DFT results

Task: estimate the HSE06 on r2SCAN+rVV10 geometries result for a slab model of the orthorhombic Pca21 HfO2 (001) surface (free-standing, 6 cation layers) (polar axis c, with 2 H2O taken up on each face per 26 Å² cell, faces named by its polarization as cut) (remark: not checked against measurements; the film left that phase as it relaxed, and what it became depends on the search).
Answer: slab energy in excess of the bulk crystal and free H2O at 0 K, divided by the total area of both surfaces -0.150 J m⁻² and E − E_ref (ref.: bulk monoclinic P21/c with isolated H2O at 0 K) 31.6 meV per cation

Task: estimate the DD-r2SCAN result for a defect pair of a vacancy on the O sublattice and Sn incorporated on the In sublattice in bixbyite indium(III) oxide (on the In site with 6 O neighbours at a mean 2.19 Å, net spin 0 μB at charge +3 and 1 μB at charge +2) (remark: one charge is never the lowest (negative U); the pair isn't bound at some charges; the host also self-traps holes; such barriers missed their lab check, and real ones can be far lower).
Answer: classical h⁺ capture barrier (CCD curve crossing, q_initial = +2) 1.05 eV

Q: What does RPBE//PBE0-D3(BJ) give for the gas-phase reaction CF2C(OH)CHC(CF3)OH → CF2CCHC(CF3)O + H2O (remark: the same calculation in ωB97M-V missed its lab check on main-group barriers)?
A: The transition-state enthalpy relative to reactants at 298 K, one step is 148.0 kJ/mol.

Q: What does r2SCAN-D4//ωB97X-D3(BJ) give for the reactant complex of the gas-phase oxidative addition Cu(acac) + CH3OH → CuH(CH3O)(acac) (singlet; acac: acetylacetonate) (remark: not checked against measurements)?
A: The relative enthalpy at 298 K (vs. separated reactants) is -82.5 kJ/mol.

Task: estimate the RPBE//rev-vdW-DF2 result for SiH3N(CH3)2 adsorbate on RhSi(011) in the MnP structure type (axis setting b < a < c), Si-terminated and precovered with 7.6 Cl atoms per nm² (1.58 nm² cell) (remark: the same calculation in rev-vdW-DF2 missed its lab check on clean surfaces; the layer rearranges into a higher form than its reference, and a lower one may exist).
Answer: adsorption energy E_ads (negative = bound) 1.29 eV

Task: estimate the LAK result for Sc on Al's site in a stack of amorphous Al2O3 between Mo(110) electrodes with 6.2 more O per nm² (2.4 Å from the electrode's outer plane at interface 1, at a site bonded to 5 O, 8.9×10¹³ per cm²) (remark: one site in one model; not checked against measurements).
Answer: formation energy at the electrode's Fermi level (against hcp Sc and fcc Al) -1.24 eV

Q: What does HSE06 on r2SCAN geometries give for an O atom (bonded to 1 Ga and 2 Zn; 3.69 Å from the defect) at an O vacancy holding one H (charge +1; as H on metal; the missing O was bonded to 5 Zn; nearest metals Zn at 1.9 Å, Zn at 2.3 Å, Zn at 2.3 Å, Zn at 2.4 Å and Zn at 2.7 Å) in a-GaZnO (Ga:Zn = 1:5) (remark: such values missed their lab check; a learned potential made the glass)?
A: The ¹⁷O quadrupolar coupling constant C_Q is 4.69 MHz.

Q: What does r²SCAN give for a defect pair of a vacancy on the Y sublattice and N incorporated on the O sublattice in cubic yttria (charge +4, C1 symmetry, atom: the defect's N, with 3 O and 2 Y as neighbours)?
A: The largest wavenumber from the one-atom partial Hessian (rest of the lattice frozen) is 1234 cm^-1, the Einstein wavenumber along the intermediate principal axis (all other atoms fixed) is 1163 cm^-1 and the Einstein wavenumber along the softest principal axis (all other atoms fixed) is 680 cm^-1.